Compound; Space group; Functional; Remark; Result
AsBi3Ce2Li6; Cm, No. 8; DFT-PBEsol; -; "theoretical density 6.561 g/cc; average nearest-neighbour interatomic distance 2.764 angstrom; lattice parameter a 16.49 angstrom; unit-cell parameter b 4.541 angstrom; lattice parameter c 7.868 angstrom; β (conventional cell) 118.4 deg"
SNAS (Al3NbO14Si2Sr3); -; DFT-r2SCAN; doubtful; electron effective mass m* 2.75 m₀